[hybrid DFT (HSE06)] Ga3InAsSb2P (space group Pm) (remark: doubtful): reciprocal of the direction-averaged inverse hole effective mass = 0.103 mₑ
[hybrid DFT (HSE06)] PdCd (space group Pnma): density of electronic states g(E) within roughly 0.2 eV on either side of the Fermi level = 0.314 states/eV per atom
[hybrid DFT (HSE06)] V2Ir3 (space group Immm), at 12 GPa (remark: without LO-TO splitting): top zone-centre optical mode = 317 cm-1
[DFT-LDA] Al2Ga2NP3 (space group No. 156): calculated bandgap energy = 0.00 eV
[WC] NiRuZnZr (space group No. 216): density of electronic states g(E) within roughly 0.2 eV on either side of the Fermi level = 0.322 states/eV per atom, ⟨v_F⟩ = 3.593 10⁵ m/s
[hybrid DFT (HSE06)] Cu2InMgZr8 (space group No. 139): density of electronic states g(E) within roughly 0.4 eV on either side of the Fermi level = 0.612 states/eV per atom
[M08-HX] Ba3STe2 (space group No. 164): calculated direct gap E_g,dir = 4.615 eV
[evGW@r2SCAN] AlAs2Ga (space group No. 8): calculated direct gap E_g,dir = 2.015 eV
[SevenNet-l3i5 (machine-learned potential)] Cd4MgSe5 (space group No. 166) (remark: without LO-TO splitting): top zone-centre optical mode = 228 cm-1
[DFT (PBEsol)] HfPtRuSb2Ti (space group No. 9): calculated bandgap energy = 0.94 eV
[DFT (PBEsol)] Ba3CaTe4 (space group P4/mmm): compression modulus = 33 GPa
[hybrid DFT (HSE06)] AuBa2CuO4 (space group No. 123), (100)-plane biaxial strain: -3%, cell clamped out of plane: density of electronic states g(E) within roughly 0.2 eV on either side of the Fermi level = 0.202 states/eV per atom, maximum site-projected spin moment = 0.588 μB, strain energy E_s = 12.01 meV atom⁻¹, average in-plane stress (σ_xx + σ_yy)/2 (tensile > 0) = -6.822 GPa
[MS-PBEl] GePRu2Sr (space group No. 107): cell volume per atom = 18.5 A^3/atom
[DFT (PBEsol)] AsNbPTa (space group No. 25), -1% (001) biaxial strain: calculated bandgap energy = 0.00 eV
[LDA+U] AgCuF6 (space group P312) (remark: doubtful: a missing or small moment may come from starting with too little spin, or none): cell volume per atom = 11.3 A^3/atom
[DFT (r2SCAN)] As4Ca2CsRb3Sr2 (space group No. 42): cell volume per atom = 37.9 A^3/atom
[optPBE-vdW] BeS4SeZn4 (space group No. 44): calculated bandgap energy = 1.99 eV
[DFT (r2SCAN)] AlIn3S4Se2 (space group No. 8): CBM effective mass = 0.30 mₑ
[PET-MAD-S 1.6 (machine-learned potential)] BaRaCaSeO6 (space group F-43m): cell volume per atom = 14.0 A^3/atom
[DFT-LDA] ditantalum silicide (Ta2Si) (space group No. 140), +2.4% [100] uniaxial strain: density of electronic states g(E) within roughly 0.2 eV on either side of the Fermi level = 0.567 states/eV per atom, strain energy E_s = 6.453 meV atom⁻¹, tension-positive uniaxial stress = 5.716 GPa
[DFT (PBEsol)] trichromium silicide (Cr3Si) (space group No. 223), -2.4% (001) biaxial strain: lowest ω_opt(Γ) (< 0 if imaginary) = 225.2 cm-1
[DFT (r2SCAN)] cesium nitrate (CsNO3) (space group No. 59): unit-cell parameter a = 5.590 Å, b lattice parameter = 6.172 Å, unit cell dimension c = 5.086 Å, mass density = 3.688 g/cm3, average nearest-neighbor distance = 1.638 Å, smallest first-neighbour distance of nitrogen = 1.254 Å [observed: CsNO3 (hexagonal, P31): density = 3.687 g/cm³]
[DFT (PBEsol)] BePbSn2Te4 (space group No. 10): density of electronic states g(E) within roughly 0.2 eV on either side of the Fermi level = 0.122 states/eV per atom, Voigt–Reuss–Hill shear modulus = 23.86 GPa, Hill Young's modulus E_H = 61.46 GPa, isotropic Poisson ratio (VRH) = 0.288, polycrystalline longitudinal elastic wave velocity v_l = 3.384 km/s, transverse wave speed c_T in a polycrystalline solid = 1.846 km/s
[r2SCAN+D3(BJ)-ATM] Cl2ILi (space group No. 194): cell volume per atom = 26.7 A^3/atom